formula; space group; system; method; remark; result
β-Ga2O3; No. 12; beryllium-on-gallium substitution, tetrahedral Ga position, defect charge +1, defect conc. 1E20/cm³, carrier–phonon scattering omitted; r2SCAN + T-matrix and Boltzmann transport; this method missed its lab check on dopants that give free carriers; "mean inverse phonon lifetime at 1.5 THz from the defect mass difference alone 0.28 ns⁻¹; mean inverse phonon lifetime at 2 THz from the defect mass difference alone 0.94 ns⁻¹; mean inverse phonon lifetime at 3 THz from the defect mass difference alone 4.1 ns⁻¹; mean inverse phonon lifetime at 4 THz from the defect mass difference alone 16 ns⁻¹; mean inverse phonon lifetime at 6 THz from the defect mass difference alone 45 ns⁻¹"
MgO; Fm-3m; Re on Mg's site, charge -1, no free-carrier scattering, 1e20 defects/cm³; r2SCAN + T-matrix and Boltzmann transport; this method missed its lab check on dopants that give free carriers; "mean inverse phonon lifetime at 2 THz from the defect mass difference alone 9.9 ns⁻¹; mean inverse phonon lifetime at 3 THz from the defect mass difference alone 420 ns⁻¹; mean inverse phonon lifetime at 4 THz from the defect mass difference alone 200 ns⁻¹; mean inverse phonon lifetime at 6 THz from the defect mass difference alone 47 ns⁻¹; mean inverse phonon lifetime at 8 THz from the defect mass difference alone 27 ns⁻¹; mean inverse phonon lifetime at 12 THz from the defect mass difference alone 22 ns⁻¹"
alpha-Al2O3; -; sulfur-on-oxygen substitution, defect charge +4, off-center S resembling an interstitial next to a vacancy, scattering by free carriers excluded, 1e20 defects per cm³; r2SCAN + T-matrix and Boltzmann transport; this method missed its lab check on dopants that give free carriers; "mean inverse phonon lifetime at 2 THz from the defect mass difference alone 0.025 ns⁻¹; mean inverse phonon lifetime at 3 THz from the defect mass difference alone 0.14 ns⁻¹; mean inverse phonon lifetime at 4 THz from the defect mass difference alone 0.48 ns⁻¹; mean inverse phonon lifetime at 6 THz from the defect mass difference alone 3.7 ns⁻¹; mean inverse phonon lifetime at 8 THz from the defect mass difference alone 14 ns⁻¹; mean inverse phonon lifetime at 12 THz from the defect mass difference alone 27 ns⁻¹"
Ga1 In1 O4 Zn1; No. 160; phosphorus-on-gallium substitution, ordered approximant, net defect charge +2 e, 1×10²⁶ defects/m³, e-ph scattering omitted; r2SCAN + T-matrix and Boltzmann transport; "this method missed its lab check on dopants that give free carriers; the real, disordered material conducts heat much less well"; mean inverse phonon lifetime at 1.5 THz from the defect mass difference alone 0.16 ns⁻¹
beta-Si3N4; -; bismuth-on-silicon substitution, defect charge -1, off-center Bi resembling an interstitial next to a vacancy, scattering by free carriers excluded, 1e20 defects per cm³; r2SCAN + T-matrix and Boltzmann transport; "this method missed its lab check on dopants that give free carriers; this method makes the pure crystal's conductivity far too high"; "mean inverse phonon lifetime at 2 THz from the defect mass difference alone 9.7 ns⁻¹; mean inverse phonon lifetime at 3 THz from the defect mass difference alone 150 ns⁻¹; mean inverse phonon lifetime at 4 THz from the defect mass difference alone 510 ns⁻¹; mean inverse phonon lifetime at 6 THz from the defect mass difference alone 130 ns⁻¹; mean inverse phonon lifetime at 8 THz from the defect mass difference alone 82 ns⁻¹; mean inverse phonon lifetime at 12 THz from the defect mass difference alone 72 ns⁻¹"
wurtzite ZnO; P63mc; B on O's site, charge +3, B relaxed off the site, like an interstitial beside a vacancy, no free-carrier scattering, 1e20 defects/cm³; PBEsol (partly with r2SCAN force constants) + T-matrix and Boltzmann transport; "the same calculation in r2SCAN missed its lab check on dopants that give free carriers; from a small supercell, whose images affect the defect strongly; the longest shear waves are probably too slow; the force constants are rough"; "mean inverse phonon lifetime at 0.5 THz from the defect mass difference alone 7.7e-05 ns⁻¹; mean inverse phonon lifetime at 1 THz from the defect mass difference alone 0.0011 ns⁻¹"
4H-SiC; P63mc; Fe on C's site, 4H polytype, quasi-cubic (k) C site, charge +1, 1 unpaired electron, Fe relaxed off the site, like an interstitial beside a vacancy, no free-carrier scattering, 1e20 defects/cm³; PBEsol (partly with r2SCAN force constants) + T-matrix and Boltzmann transport; "the same calculation in r2SCAN missed its lab check on dopants that give free carriers; leaves out scattering by the defect's spin or reorientation; from a small supercell, whose images affect the defect strongly"; "mean inverse phonon lifetime at 2 THz from the defect mass difference alone 0.22 ns⁻¹; mean inverse phonon lifetime at 3 THz from the defect mass difference alone 1.4 ns⁻¹; mean inverse phonon lifetime at 4 THz from the defect mass difference alone 5.9 ns⁻¹; mean inverse phonon lifetime at 6 THz from the defect mass difference alone 82 ns⁻¹; mean inverse phonon lifetime at 8 THz from the defect mass difference alone 93 ns⁻¹; mean inverse phonon lifetime at 12 THz from the defect mass difference alone 47 ns⁻¹"
bixbyite In2O3; -; iron-on-indium substitution, In(S6) site, +1 charge state, 4 unpaired electrons, without free-carrier scattering, defect density 1×10^20 cm^-3; r2SCAN + T-matrix and Boltzmann transport; "this method missed its lab check on dopants that give free carriers; leaves out scattering by the defect's spin or reorientation; the change in the bonds probably reaches beyond the atoms calculated"; "mean inverse phonon lifetime at 0.5 THz from the defect mass difference alone 0.0041 ns⁻¹; mean inverse phonon lifetime at 1 THz from the defect mass difference alone 0.062 ns⁻¹; mean inverse phonon lifetime at 1.5 THz from the defect mass difference alone 0.32 ns⁻¹; mean inverse phonon lifetime at 2 THz from the defect mass difference alone 1.1 ns⁻¹; mean inverse phonon lifetime at 3 THz from the defect mass difference alone 10 ns⁻¹; mean inverse phonon lifetime at 4 THz from the defect mass difference alone 23 ns⁻¹"